Calculated properties

AsBi3S3Te3 in Pm was studied in PET-OMat-S+D3(BJ) (machine-learned potential), where its heat of formation equals -0.26 eV per atom. AsAu in P-3m1 was studied in rev-vdW-DF2 (remark: doubtful: it includes the strain energy of another functional's geometry), where its heat of formation equals 0.09 eV per atom. BiNbO4 (bismuth niobate) in I41/a was studied in DFT-PBEsol, where its heat of formation equals -2.16 eV per atom. TiPtAg in P4/nmm was studied in vdW-DF2, where its heat of formation equals -0.51 eV per atom. Cd2HgS4Zn in P-42m was studied in WC, where its heat of formation equals -0.56 eV per atom. Zr6Zn2P in P-62m was studied in DFT-PBEsol, where its heat of formation equals -0.52 eV per atom. Within r²SCAN+rVV10, CaPbWO6 in P312 is found to have a heat of formation of -2.13 eV per atom. Ge7Pb in Pmm2 was studied in optB88-vdW (remark: doubtful: it includes the strain energy of another functional's geometry), where its heat of formation equals 0.11 eV per atom. Within rSCAN, AsIn4PSb2 in Cm (remark: doubtful: it includes the strain energy of another functional's geometry) is found to have a heat of formation of -0.29 eV per atom. BaNb2O6 in P4/mmm was studied in TM, where its heat of formation equals -2.90 eV per atom. Within AM05, AgF6PbRb in P312 is found to have a heat of formation of -1.95 eV per atom. GeBi2S2Te2 in R3m was studied in rVV10, where its heat of formation equals -0.31 eV per atom. Within DFT-HSE06, Ti3Mo2Zn in Cmmm (remark: doubtful: it includes the strain energy of another functional's geometry) is found to have a heat of formation of -0.13 eV per atom. Within WC, Ba2CaSb2Sr in P-4m2 (remark: doubtful: it includes the strain energy of another functional's geometry) is found to have a heat of formation of -0.84 eV per atom. Al2GaIn3N6 in P3m1 was studied in PET-OMAD-S (machine-learned potential), where its heat of formation equals -0.51 eV per atom. Within TPSS, GePb3S4 in Amm2 (remark: doubtful: it includes the strain energy of another functional's geometry) is found to have a heat of formation of -0.46 eV per atom. Within DFT-PBEsol, Ga2STe2 in Imm2 is found to have a heat of formation of -0.39 eV per atom. Within DFT-r2SCAN, AlGa3N3P in Cm is found to have a heat of formation of -0.57 eV per atom. MoNbTa in Imma was studied in vdW-DF-C09 (remark: doubtful: it includes the strain energy of another functional's geometry), where its heat of formation equals 0.07 eV per atom. Within BEEF-vdW, Sr2AgMg in Amm2 is found to have a heat of formation of -0.18 eV per atom. CdMgS2Te2Zn2 in Cm was studied in optPBE-vdW, where its heat of formation equals -0.75 eV per atom. Within r²SCAN+rVV10, AlCoNi2 in R-3m (remark: doubtful: it includes the strain energy of another functional's geometry) is found to have a heat of formation of -0.10 eV per atom. Within SevenNet-0 (machine-learned potential), Ga4PAs2Sb in I-4 is found to have a heat of formation of -0.29 eV per atom. GePd2Si in Fm-3m was studied in DFT (LDA), where its heat of formation equals -0.29 eV per atom. Within DFT (LDA), BeHgMg2S4 in R3m is found to have a heat of formation of -1.02 eV per atom. Within DFT-r2SCAN, AgHgBiF6 in P3 is found to have a heat of formation of -1.97 eV per atom. fergusonite YNbO4 in C2/c was studied in DFT (LDA) (remark: doubtful: it includes the strain energy of another functional's geometry), where its heat of formation equals -3.50 eV per atom. Au3Se2TaTe2 in Cmm2 was studied in WC (remark: doubtful: it includes the strain energy of another functional's geometry), where its heat of formation equals -0.24 eV per atom. S2TeZn3 in I212121 was studied in PET-OMat-S (machine-learned potential), where its heat of formation equals -0.48 eV per atom. Within DFT-r2SCAN, CdHg4S5 in R3m is found to have a heat of formation of -0.35 eV per atom. Within DFT (LDA), AgGaTe3Zn in Cm is found to have a heat of formation of -0.28 eV per atom. Within PET-MAD-S 1.6+D3(BJ) (machine-learned potential), InSbSeTe2 in C2/m is found to have a heat of formation of -0.37 eV per atom.